DFT results

Q: What does WC give for Pd4Ag2MgZn (space group No. 123)?
A: The density of states within about 0.2 eV of the Fermi level is 0.273 states/eV per atom.

Q: What does DFT-HSE06 give for Pt7Ge (space group No. 225) (uniaxial strain ε = +2% along [110])?
A: The density of states within about 0.2 eV of the Fermi level is 0.723 states/eV per atom.

Task: estimate the DFT (LDA) result for Mg2TiAu2Ga2 (space group No. 166).
Answer: density of states within about 0.2 eV of the Fermi level 0.535 states/eV per atom

Q: What does WC give for Pd8Mn (space group No. 139)?
A: The density of states within about 0.2 eV of the Fermi level is 1.373 states/eV per atom, the spin polarisation near the Fermi level is 12.56 % and the largest spin moment on one atom is 3.811 μB.